formula & symmetry & theory & theoretical VBM–CBM gap [eV] \\
\hline
o-LiBH$_4$ & - & r2SCAN meta-GGA & 7.61 \\
BaInPbH & No. 156 & HSE06 hybrid DFT & 0.15 \\